First-principles data

- cleavage of one H atom from adsorbed CH₃CH₂CH₂ to form CH₃CHCH₂* and H* on the Sc/Si termination of ScSi(010) (axes chosen so that c < a < b): rev-vdW-DF2 breaking C-H bond distance at the TS 1.74 Å, rigid-slab imaginary frequency at the first-order saddle point, given as a positive number 393 cm^-1, q_Bader(ads) at the TS -0.68 e, zero-point energy contribution to the forward activation barrier -0.15 eV
- amorphous Ga-Zn oxide (Ga:Zn = 1:1), O atom (bonded to 2 Ga and 1 Zn; 3.52 Å from the defect) at an O vacancy holding one H (charge +1; as H on metal; the missing O was bonded to 2 Ga and 1 Zn; nearest metals Ga at 1.6 Å, Ga at 2.0 Å, Zn at 2.5 Å, Zn at 3.1 Å and Zn at 3.3 Å): DFT (r2SCAN) (remark: such values missed their lab check; a learned potential made the glass) ¹⁷O QCC (C_Q) 4.95 MHz, asymmetry parameter of the nuclear quadrupole interaction 0.75
- Ti (P63/mmc), P migration by the interstitial mechanism, at the highest saddle for diffusion in three dimensions, P next to 6 Ti, host Ti displaced off the lattice sites: DFT (r2SCAN) (remark: rough, from a coarse k-mesh) V_rel 17.7 Å^3
- gaseous InMe2(NH3), name: amminedimethylindium: G0W0@ωB97X-D3(BJ)//ωB97X-D3(BJ) (remark: not checked against measurements) binding energy of the occupied level numbered 1 from the HOMO, degenerate sets counted once 6.1 eV, binding energy of the occupied level numbered 2 from the HOMO, degenerate sets counted once 8.4 eV, binding energy of the occupied level numbered 3 from the HOMO, degenerate sets counted once 8.9 eV, binding energy of the occupied level numbered 4 from the HOMO, degenerate sets counted once 10.5 eV, binding energy of the occupied level numbered 5 from the HOMO, degenerate sets counted once 10.9 eV, binding energy of the occupied level numbered 6 from the HOMO, degenerate sets counted once 13.1 eV
- clean (0001) surface of ruthenium, band of the up-and-down vibration of H bonded to three Ru (one mode per cell) at the reacting site after the step Me* → CH2* + H* (earlier: Me is adsorbed alone), 1.0 nm² cell: DFT-PBEsol (remark: such values missed their lab check in r2SCAN+rVV10; the product may have lower forms) ν̃_harm 1193 cm^-1
- Mg/Hf co-substituted wurtzite GaN with cation-site fractions of 16.7% Mg and 16.7% Hf, (0001) film at 0% biaxial strain, one quasi-random Ga32Mg8Hf8N48 cell, single domain: DFT (LDA) (remark: not checked against measurements) elastic stiffness constant C11 288 GPa, elastic stiffness constant C12 135 GPa, elastic stiffness constant C13 116 GPa, elastic stiffness constant C33 251 GPa, elastic stiffness constant C44 77 GPa
- monoclinic HfO2 (P21/c), W on Hf's site next to interstitial O, charge +1, spin 1/2, about C1 symmetry: hybrid DFT (HSE06) (remark: this charge is never the stable one) net unpaired spin on all hafnium atoms combined -0.04 electrons, net unpaired spin on all oxygen atoms combined 1.04 electrons, net unpaired spin on all tungsten atoms combined 0.00 electrons
- pristine amorphous Al₂O₃ surface, one impact of a neutral 15 eV Ar atom, incident along the normal, aimed at a point 0.1 Å from the highest atom, which is O, on a line that passes 0.10 Å from O at the top and 1.49 Å from Al 0.5 Å below the top, slab at 0 K, depths below the host's highest atom, negative above it: r2SCAN molecular dynamics (remark: one trajectory, not a mean; a learned potential made the glass) projectile–nearest-atom separation at 97.1 fs 2.76 Å, projectile–nearest-atom separation at 138.9 fs 3.10 Å, projectile–nearest-atom separation at 180.9 fs 3.33 Å, projectile–nearest-atom separation at 222.9 fs 3.47 Å, projectile–nearest-atom separation at 264.9 fs 3.53 Å, projectile–nearest-atom separation at 306.9 fs 3.76 Å
- amorphous oxide with a metal composition of In:Ga:Zn = 3:1:2, Zn atom (neighbours O at 1.95, 2.02, 2.03 and 2.04 Å; nearest metal Zn at 3.08 Å; 2.2 Å from the defect) at an O vacancy (charge +2; the missing O was bonded to 2 In and 1 Zn; nearest metals Zn at 2.2 Å, In at 2.6 Å, In at 2.6 Å, Zn at 2.9 Å and In at 3.1 Å): HSE06 on r2SCAN geometries (remark: such values missed their lab check; a learned potential made the glass) C_Q (e²qQ/h) of ⁶⁷Zn 14.3 MHz, asymmetry parameter of the nuclear quadrupole interaction 0.26
- hexagonal La2O3 (P-3m1), Si on La's site next to a vacancy of O, charge +2, spin 1/2, on the O site with 6 La at a mean 2.73 Å, about Cs symmetry, nucleus: La with 6 O at 2.32 to 2.70 Å, 4.14 Å from the atom with the most spin, mean of 2 alike: DD-PBE0 on HSE06 geometries (remark: the isotropic part lacks core polarization) isotropic HFCC for lanthanum-139 109 MHz, ¹³⁹La dipolar hyperfine term A_dip (A∥ = A_iso + 2A_dip) 15.9 MHz
- normal spinel Al₂MgO₄, Ta at an interstitial site: r2SCAN with HSE06 band edges (remark: a lower state may be missing; an unsure finite-size correction; such peaks were too low in GaN) PL peak position for radiative hole capture by the +3 charge state 2.30 eV
- aqueous reaction of two HF cleaving the Si-C bond of the SiC-or-SiCO cluster model Si(OH)F₂-CH₂SiH₃, 3 further explicit waters, etchant at 1 mol/L, its parts already together, associative path: DLPNO-CCSD(T)/CBS//B3LYP-D4 plus ωB97M-V/SMD solvation (remark: this method missed its lab check; the change with temperature is unreliable; B3LYP-D4 and ωB97M-V disagree, so the saddle may be misplaced) log10 of the pseudo-first-order Eyring rate constant per bond in s⁻¹ at 80 °C and 1 mol/L preassociated etchant -9.9
- beta-Ga2O3 (C2/m), Fe on Ga's site next to Li on Ga's site, charge -2, spin 5/2, on the Ga site with 6 O at a mean 2.00 Å and the Ga site with 6 O at a mean 2.00 Å, about C1 symmetry, nucleus: O with 2 Ga at 1.82 to 1.84 Å and 1 Fe at 1.99 Å, 1.99 Å from the atom with the most spin: hybrid DFT (HSE06) p-orbital spin population in the atom's PAW sphere 0.068 electrons
- Al diffusion along the Σ17 (530)[001] symmetric tilt grain boundary in bcc Mo: RPBE (remark: the same calculation in r2SCAN missed its lab check) ΔE_sub of Al relative to the most stable Al state there 0.00 eV, energy of substitutional Al paired with an Mo-site vacancy, relative to the lowest-energy Al state there 1.19 eV, energy penalty for Al as an interstitial or interstitialcy relative to its most stable state there 1.02 eV
- amorphous ternary oxide containing indium and gallium in a mole ratio of 1 to 1, In atom (bonded to 5 O and 1 H; to 6 O without the defect; 2.01 Å from the defect) at an O vacancy holding one H (charge -1; as H on metal; the missing O was bonded to 3 In and 1 Ga; nearest metals Ga at 1.7 Å, In at 2.0 Å, In at 2.4 Å, In at 2.7 Å and In at 2.9 Å): LAK on r2SCAN geometries (remark: such values missed their lab check, which had only other elements; a learned potential made the glass; the structure isn't a minimum in HSE06; it may ionize in a larger cell; metals trap two of the electrons, and in HSE06 such forms are almost never as stable as charge +1) ¹¹⁵In quadrupolar coupling constant C_Q 115 MHz
- Ce-doped MgZnO₂ (Pmc2₁), 12.5% Ce_Mg, 2.6×10²¹ cm⁻³, ordered alloy, periodic array of neutral dopants, at the undoped r2SCAN lattice, no spin-orbit coupling: HSE06 on r2SCAN geometries (remark: not checked against measurements) doped-to-undoped band velocity ratio at the Fermi surface, corrected for supercell band folding 0.98, Bloch spectral weight of the unfolded band at the Fermi level EF 88 %, cerium admixture in the band at the Fermi energy 8.8 %, pre-doping band weight on the replaced atom at EF 1.1 %